{"compound": "interstitial As at the Σ13 (510)[001] symmetric tilt grain boundary in diamond-cubic Si", "system": "q = 0, boundary area per solute 1.51 nm²", "method": "PBEsol", "remark": "not checked against measurements", "segregation energy from an interstitial site in bulk Si (negative if bound) (most stable site) [eV]": -1.89}